Computed values

formula, theory, remark, top optical phonon [cm-1]
hexahydroborite (Ca[B(OH)4]2·2H2O), r2SCAN+rVV10, without LO-TO splitting, 3576